According to hybrid DFT (HSE06), TaW₂ (space group No. 139) has a mean density of states in a window of roughly ±0.4 eV centred on EF of 0.381 states/eV per atom.
According to DFT (LDA), Cu substituting for Mn in B2 MnPd (space group Pm-3m) (1 in 16) (remark: doubtful: it includes the strain energy of another functional's geometry) has a ΔE_sub of -0.8 eV.
According to PBEsol+DMFT, a FePt₅Zn₄(110) slab (space group No. 123) (4.0 Å film) has a largest lasting magnetic moment of any d shell in the paramagnetic regime of 2.862 μB and a largest equal-time local magnetic moment of any d shell of 2.975 μB.
At the hybrid DFT (HSE06) level, a neutral Sr-on-In antisite (6-fold site) in SrIn5 (space group F-43m) (24-atom cell) shows a mean density of states in a window of roughly ±0.4 eV centred on EF of 0.425 states/eV per atom.